r2SCAN+rVV10 predicts that Zn2CrS4 in I-42m (remark: doubtful) has a mean electron effective mass of 0.89 m_e.

r2SCAN+D3(BJ) gives C2N2Te in Cmce (at 1.5 GPa) a mean electron effective mass of 0.84 m_e.

PBEsol predicts that CsBe4As3 in P4/mmm (-3% uniaxial strain along [001]) (remark: doubtful) has a mean electron effective mass of 0.34 m_e.

HSE06 gives ZnGa2SnN4 in Pm a mean electron effective mass of 0.16 m_e.

r2SCAN+rVV10 gives Ge4SeF6 in R3 a mean electron effective mass of 0.84 m_e.

r2SCAN gives K3BiAs6Se12 in P-3 (-1% uniaxial strain along [1-100]) a mean electron effective mass of 0.36 m_e.

mBJ gives Sr6N2BiAs in Fm-3m a mean electron effective mass of 0.30 m_e.

PBEsol gives Ag3AuCd2O8 in P-1 a mean electron effective mass of 3.46 m_e.

PBEsol gives Ca6MoWO12 in R-3 (+2% uniaxial strain along [11-20]) (remark: doubtful) a mean electron effective mass of 4.72 m_e.

MS1 predicts that ScInTeS5 in P1 has a mean electron effective mass of 1.09 m_e.

r2SCAN+D3(BJ) predicts that In2Te2ClBr in Cm has a mean electron effective mass of 0.33 m_e.

PBEsol gives tetragonal AgInS2 (-1.5% uniaxial strain along [110], other dimensions held) (remark: doubtful: the gap is so narrow that the bands may be inverted) a mean electron effective mass of 0.06 m_e.